Simulation summary

r2SCAN+rVV10 run on C7H13N5 (No. 2) finished: C 2p orbital occupancy per atom = 2.9, occupied C 2p band centre relative to the VBM = -4.30 eV, H 1s orbital occupancy per atom = 0.7, occupied H 1s band centre relative to the VBM = -4.60 eV, N 2p orbital occupancy per atom = 3.3, occupied N 2p band centre relative to the VBM = -3.39 eV
r²SCAN run on FeRh4Ga5 (No. 123) finished: Fe 3d orbital occupancy per atom = 6.8, band center ε_3d − EF of occupied Fe states = -2.49 eV, Rh 4d orbital occupancy per atom = 8.4, band center ε_4d − EF of occupied Rh states = -3.15 eV, Ga 4s orbital occupancy per atom = 1.0, band center ε_4s − EF of occupied Ga states = -8.10 eV
r²SCAN run on Y3Sc2Mg (No. 123) finished: Y 4d orbital occupancy per atom = 2.3, band center ε_4d − EF of occupied Y states = -1.05 eV, Sc 3d orbital occupancy per atom = 1.7, band center ε_3d − EF of occupied Sc states = -0.81 eV
r2SCAN+rVV10 run on Rb2BiNpSe4 (P2/m) finished: Np 5f orbital occupancy per atom = 4.2, occupied Np 5f band centre relative to the VBM = -0.28 eV, Se 4p orbital occupancy per atom = 4.8, occupied Se 4p band centre relative to the VBM = -2.51 eV
r²SCAN run on YbRuIrGe2 (No. 119) finished: Yb 5d orbital occupancy per atom = 1.8, band center ε_5d − EF of occupied Yb states = -4.12 eV, Yb 4f orbital occupancy per atom = 13.6, band center ε_4f − EF of occupied Yb states = -0.53 eV, Ru 4d orbital occupancy per atom = 7.5, band center ε_4d − EF of occupied Ru states = -2.30 eV
r2SCAN+rVV10 run on C4H14Cl2N2S2Te (No. 2) finished: Te 5s orbital occupancy per atom = 1.9, occupied Te 5s band centre relative to the VBM = -10.17 eV, Te 5p orbital occupancy per atom = 3.6, occupied Te 5p band centre relative to the VBM = -1.88 eV, S 3p orbital occupancy per atom = 4.2, occupied S 3p band centre relative to the VBM = -2.44 eV
r²SCAN run on Zr2NiIr (No. 31) finished: Zr 4d orbital occupancy per atom = 3.0, band center ε_4d − EF of occupied Zr states = -2.55 eV, Ni 3d orbital occupancy per atom = 8.8, band center ε_3d − EF of occupied Ni states = -2.02 eV, Ir 5d orbital occupancy per atom = 8.0, band center ε_5d − EF of occupied Ir states = -3.29 eV
r²SCAN run on Sc2Zn2In (P4/mbm) finished: In 5p orbital occupancy per atom = 3.0, band center ε_5p − EF of occupied In states = -2.65 eV
r²SCAN run on Ti6GaSn (No. 200) finished: Ti 3d orbital occupancy per atom = 2.9, band center ε_3d − EF of occupied Ti states = -1.28 eV, Ga 4s orbital occupancy per atom = 1.2, band center ε_4s − EF of occupied Ga states = -6.74 eV, Ga 4p orbital occupancy per atom = 2.9, band center ε_4p − EF of occupied Ga states = -2.23 eV
r²SCAN run on Au5In6 (No. 12) finished: Au 5d orbital occupancy per atom = 9.6, band center ε_5d − EF of occupied Au states = -4.86 eV, In 5s orbital occupancy per atom = 1.4, band center ε_5s − EF of occupied In states = -5.04 eV, In 5p orbital occupancy per atom = 1.8, band center ε_5p − EF of occupied In states = -3.55 eV
r2SCAN+U run on Fe2CrO5 (No. 15) finished: Fe 3d orbital occupancy per atom = 5.7, occupied Fe 3d band centre relative to the VBM = -5.77 eV, Cr 3d orbital occupancy per atom = 3.9, occupied Cr 3d band centre relative to the VBM = -3.14 eV, O 2p orbital occupancy per atom = 5.0, occupied O 2p band centre relative to the VBM = -3.21 eV
r²SCAN run on Hf5Fe3 (No. 123) finished: Hf 5d orbital occupancy per atom = 3.1, band center ε_5d − EF of occupied Hf states = -2.08 eV, Fe 3d orbital occupancy per atom = 6.9, band center ε_3d − EF of occupied Fe states = -1.68 eV
r²SCAN run on LaFeNi (No. 74) finished: Fe 3d orbital occupancy per atom = 6.7, band center ε_3d − EF of occupied Fe states = -2.66 eV
r²SCAN run on Ba2Pd4GaAs3 (No. 115) finished: Ga 4p orbital occupancy per atom = 2.0, As 4s orbital occupancy per atom = 1.7, band center ε_4s − EF of occupied As states = -11.09 eV, As 4p orbital occupancy per atom = 3.9, band center ε_4p − EF of occupied As states = -3.26 eV
r2SCAN+rVV10 run on Cs2AmBr6 (P-3m1) finished: Cs 5p orbital occupancy per atom = 6.0, occupied Cs 5p band centre relative to the VBM = -6.94 eV, Am 6d orbital occupancy per atom = 2.2, Am 5f orbital occupancy per atom = 6.1, occupied Am 5f band centre relative to the VBM = -1.42 eV, Br 4p orbital occupancy per atom = 5.4
r²SCAN run on Pd4SnSe8 (No. 216) finished: Pd 4d orbital occupancy per atom = 8.8, band center ε_4d − EF of occupied Pd states = -3.79 eV, Sn 5s orbital occupancy per atom = 1.5, band center ε_5s − EF of occupied Sn states = -7.57 eV, Sn 5p orbital occupancy per atom = 2.0, Se 4p orbital occupancy per atom = 4.3